[DFT-HSE06] TeS7Cl2 (space group Pnma): calculated direct band gap = 3.01 eV, calculated SOC-corrected band gap = 2.92 eV, calculated min. direct gap (incl. SOC) = 2.94 eV
[DFT-r2SCAN] tetragonal TiMo5Ga2 (space group P-4m2): average imaginary part of the interband relative permittivity (800–2500 nm) = 56